RPA@r2SCAN run on HfSnTe2 [P4mm, no. 99] (remark: doubtful: the cell and its end members may not have kept one structure) finished: energy of mixing from HfTe and SnTe in the P4/nmm structure = 202.4 meV/atom
DFT (r2SCAN) run on Hf3SnTe4 [I4mm, no. 107] (remark: doubtful: it includes the strain energy of another functional's geometry) finished: energy of mixing from HfTe and SnTe in the P4/nmm structure = 122.9 meV/atom